Crystal & Symmetry & Case & Functional & Remark & ΔE$_{sub}$ [eV] \\
\hline
LaAsO4 & I41/a & Sb substituting for As, 1 in 10 & mBEEF & doubtful: it includes the strain energy of another functional's geometry & 0.6 \\
rock-salt YN & Fm-3m & Ce substituting for Y, 1 in 16 & TM & - & 0.4 \\
wolframite-type magnesium wolframate & #13 & Au incorporated on the Mg sublattice (Au$_\text{Mg}$), 1 in 4 & r²SCAN & - & 8.1 \\
LaPdGa$_2$Si & #5 & Ni incorporated on the Si sublattice (Ni$_\text{Si}$), 1 in 5 & r²SCAN+rVV10 & - & 0.8 \\
GaAlB$_2$As$_4$ & #38 & Hg incorporated on the Ga sublattice (Hg$_\text{Ga}$), 1 in 4 & PBEsol & - & 1.3 \\
Zr$_3$GeN$_2$ & #194 & Mo incorporated on the Zr sublattice (Mo$_\text{Zr}$) (3-fold site), 1 in 18 & PET-OMat-S (machine-learned potential) & - & 2.0 \\
La$_2$AuCu$_4$Si$_3$ & #21 & Ge incorporated on the Si sublattice (Ge$_\text{Si}$) (5-fold site), 1 in 9 & HSE06 & doubtful: it includes the strain energy of another functional's geometry & -0.1 \\
Hf3TiN4 & P4/mmm & C substituting for N (next to 2 Hf and 4 Ti), 1 in 16 & SevenNet-0 (machine-learned potential) & - & 1.2 \\
GaAlPAs & #156 & Te incorporated on the P sublattice (Te$_\text{P}$), 1 in 9 & MACE-MPA-0 (machine-learned potential) & - & 0.4 \\
Cd$_2$Hg$_5$Te$_7$ & #119 & Tl incorporated on the Hg sublattice (Tl$_\text{Hg}$) (site 1 of 3), 1 in 10 & PET-MAD-S 1.6 (machine-learned potential) & - & 0.1 \\
stannite Cu2ZnGeS4 & I-42m & B substituting for Zn, 1 in 4 & r²SCAN & - & 2.4 \\
Sc6OsTe2 & P-62m & P substituting for Te, 1 in 6 & SG4 & doubtful: it includes the strain energy of another functional's geometry & -0.2 \\
SnB$_2$TiO$_6$ & #148 & Bi incorporated on the Ti sublattice (Bi$_\text{Ti}$), 1 in 4 & r²SCAN & doubtful: the cells may differ in a second way, such as a distortion that only some of them made, so their differences needn't come from the stated change & 6.4 \\
TaMo$_2$ & #139 & Mn incorporated on the Mo sublattice (Mn$_\text{Mo}$), 1 in 18 & PET-OMat-S (machine-learned potential) & - & 0.5 \\
W$_6$PtNi & #123 & Fe incorporated on the Ni sublattice (Fe$_\text{Ni}$), 1 in 4 & BEEF-vdW & doubtful: it includes the strain energy of another functional's geometry & 0.6 \\
dicalcium stannate & #55 & H incorporated on the O sublattice (H$_\text{O}$) (5-fold site), 1 in 32 & PBEsol & - & 5.1 \\